VTi3Si4 (Pmmm), Zr substituting for Ti (site 3 of 3), 1 in 12 | PET-MAD-S 1.6 (machine-learned potential) | substitution energy 0.26 eV
ZnSiO3 (Imm2), N substituting for O (site 3 of 4), 1 in 30 | DFT (r2SCAN) | substitution energy 4.40 eV
rock-salt ZrN (Fm-3m), boron substituting for nitrogen, 1 out of 16 | MACE-MPA-0 (machine-learned potential) | substitution energy 1.50 eV
Cd3TeS2 (Cm), iodine substituting for tellurium, 1 out of 6 | DFT-PBEsol | substitution energy 0.47 eV
Sr2MgReO6 (Fm-3m), fluorine substituting for oxygen, 1 out of 24 | DFT-PBE (remark: doubtful) | substitution energy -0.42 eV
Ti3CN2 (P-3m1), zirconium substituting for titanium (next to 6 N), 1 out of 12 | PET-MAD-S 1.6 (machine-learned potential) | substitution energy 0.40 eV
HfZr5N6 (P-1), Sc substituting for Zr (site 2 of 3), 1 in 10 | DFT-PBE (remark: doubtful: it includes the strain energy of another functional's geometry) | substitution energy -0.63 eV
WN (P6_3/mmc), antimony substituting for tungsten (site 2 of 2), 1 out of 16 | DFT (r2SCAN) (remark: doubtful) | substitution energy 3.90 eV
Ga2AlAs2Sb (Pmn21), Ge substituting for Sb, 1 in 4 | PET-OMAD-S (machine-learned potential) | substitution energy 0.55 eV
Zr3Tl (Pm-3n), gallium substituting for thallium, 1 out of 8 | DFT-PBEsol | substitution energy -0.57 eV
KAuF4 (I4/mcm), oxygen substituting for fluorine, 1 out of 16 | DFT-PBEsol (remark: doubtful: it includes the strain energy of another functional's geometry) | substitution energy 2.81 eV
CaCrF4 (I4/mcm), chlorine substituting for fluorine, 1 out of 16 | DFT (LDA) (remark: doubtful: it includes the strain energy of another functional's geometry) | substitution energy 2.79 eV